D019 Ir3Mo, under uniaxial strain of +3% in the [1-100] direction, other dimensions fixed by DFT-HSE06 => calculated band gap Eg 0.00 eV